With HISS, we obtain for Pt6AuMn (space group Fm-3m, #225) (remark: not the ground state; doubtful) a N(E) within ~0.2 eV of EF of 0.407 states/eV per atom.
Calculations on In2GaAlSb3As (space group P1) with r2SCAN meta-GGA yield a direction-averaged hole mass mh (harmonic mean) of 0.085 m₀, a highest Gamma-point phonon wavenumber of the calculated cell of 326.8 cm-1 and a ΔE_mix vs. Cm In3AlSb3As and Cm Ga3AlSb3As of 2.499 meV atom⁻¹.
Calculations on GaAl2P2As (space group P3m1, #156) with RPA@r2SCAN yield a formation energy per atom of -0.66 eV atom⁻¹.
Calculations on BeZn4S3Se2 (space group R3m, #160) with HSE06 hybrid DFT (remark: doubtful: it includes the strain energy of another functional's geometry) yield a formation energy per atom of -0.91 eV atom⁻¹.